[DFT (PBE)] AgIn2 [#160], uniaxial strain ∥ [11-20]: +1.5% (remark: doubtful: the cells may differ in a second way, such as a distortion that only some of them made, so their differences needn't come from the stated change): density of states within about 0.2 eV of the Fermi level = 0.386 states/eV per atom, energy relative to the unstrained cell = -2.622 meV/atom, uniaxial stress, positive in tension = 0.380 GPa
[PBEsol+U] NiV2O6, nanosheet: largest spin moment on one atom = 1.641 μB
[DFT (PBE)] Fe3Cu5 [#25]: net moment = 1.0 μB per atom
[rev-vdW-DF2] MoO2 [#225]: energy of formation = -1.9 eV per atom [expt.: MoO2 (P21/c): formation enthalpy = -588.9 kJ/mol (298 K)]
[LAK] Sn2GeSi [#156], uniaxial strain ∥ [0001]: +2%: computed band gap = 0.0 eV
[DFT-LDA] Cd2ZnCl6 [#12]: mean electron mass = 0.32 electron masses
[DFT (PBE)] α-Li3Sb: elastic constant C33 = 73.53 GPa, elastic constant C44 = 15.88 GPa, Poisson's ratio (Hill average) = 0.174, longitudinal speed of sound in a polycrystal = 4.511 km/s, transverse speed of sound in a polycrystal = 2.834 km/s, elastic Debye temperature = 343.6 K
[MACE-MPA-0 (machine-learned potential)] YAlO3 [#9]: lowest optical phonon at the zone centre (negative if imaginary) = 138.2 cm⁻¹